Simulation summary

electron-induced dipolar dissociation (DD) of an isolated Ca(OH) molecule into Ca⁺ and [OH]⁻ was studied in CCSD(T)//ωB97X-D3(BJ) (remark: not checked against measurements), where its thermochemical reaction threshold ΔE(0 K) equals 8.39 eV.
the gas-phase dissociative ionization e⁻ + MoF2(NH2) → MoF(NH2) + F⁺ + 2 e⁻ was studied in ωB97M-V//ωB97X-D3(BJ) (remark: not checked against measurements), where its thermochemical reaction threshold ΔE(0 K) equals 22.96 eV.
Within B2GP-PLYP-D3(BJ)//ωB97X-D3(BJ), the gas-phase ion-pair formation e⁻ + InH2(iPr) → InH2⁻ + iPr⁺ + e⁻ (remark: not checked against measurements) is found to have a thermochemical reaction threshold ΔE(0 K) of 8.31 eV.
Within B2GP-PLYP-D3(BJ)//ωB97X-D3(BJ), the InF⁺ + I + 2e⁻ channel in electron ionization of gaseous InFI (remark: not checked against measurements) is found to have a thermochemical reaction threshold ΔE(0 K) of 10.80 eV.
Within CCSD(T)//ωB97X-D3(BJ), the gas-phase DEA reaction TiCl$_2$Br + e⁻ → TiClBr⁻ + Cl (remark: not checked against measurements; a ground state's spin is unsure) is found to have a thermochemical reaction threshold ΔE(0 K) of 3.31 eV.
Within B2GP-PLYP-D3(BJ)//ωB97X-D3(BJ), the EI fragmentation W(C$_2$H$_4$)(CO)$_4$ + e⁻ → [C$_2$H$_4$]⁺ + W(CO)$_4$ + 2e⁻ (gas phase) (remark: not checked against measurements) is found to have a thermochemical reaction threshold ΔE(0 K) of 12.07 eV.
Within ωB97M-V//ωB97X-D3(BJ), the gas-phase dissociative ionization e⁻ + GaMe2(vinyl) → GaMe(vinyl)⁺ + CH3 + 2 e⁻ (remark: not checked against measurements) is found to have a thermochemical reaction threshold ΔE(0 K) of 9.21 eV.
the gas-phase dissociative electron attachment e⁻ + InMe(NMe2) → In(NMe2) + CH3⁻ was studied in ωB97M-V//ωB97X-D3(BJ) (remark: not checked against measurements), where its thermochemical reaction threshold ΔE(0 K) equals 0.77 eV.
Within r²SCAN-D4//ωB97X-D3(BJ), the gas-phase DEA reaction TiOF + e⁻ → TiF⁻ + O (remark: not checked against measurements; an electronic state is unsure) is found to have a thermochemical reaction threshold ΔE(0 K) of 6.20 eV.
the Fe(CO)⁺ + F + 2e⁻ channel in electron ionization of gaseous FeF(CO) was studied in ωB97M-V//ωB97X-D3(BJ) (remark: not checked against measurements; unsure, as CCSD(T) disagrees), where its thermochemical reaction threshold ΔE(0 K) equals 12.11 eV.
Within r²SCAN-D4//ωB97X-D3(BJ), the appearance of Mn⁺ from gas-phase MnCl under electron impact (co-products: Cl + 2 e⁻) (remark: not checked against measurements) is found to have a thermochemical reaction threshold ΔE(0 K) of 11.05 eV.
Within ωB97M-V//ωB97X-D3(BJ), the gas-phase DEA reaction RuO$_4$ + e⁻ → RuO$_3$⁻ + O (remark: not checked against measurements; unsure, as CCSD(T) disagrees) is found to have a thermochemical reaction threshold ΔE(0 K) of 0.09 eV.